Computed values

Crystal & Space group & System & Theory & Remark & M$_{tot}$ per cell [μB] & Highest spin moment of any atom [μB] \\
\hline
CdO & Fm$\bar{3}$m, cubic & Cr replacing Cd (CrCd), 6.25% Cr doping & AM05 & doubtful: the moment doesn't fit the electron count, so bands are partly filled on this k-mesh & 3.037 & 2.832 \\